Computed values

crystal, symmetry, system, functional, remark, CBM effective mass [m0]
Na₂TaNbO₆, "R3, no. 146", biaxially strained by +1.5% in the (0001) plane, PBE, "doubtful: the k-points may have missed a band edge, or a crossing of bands", 2.98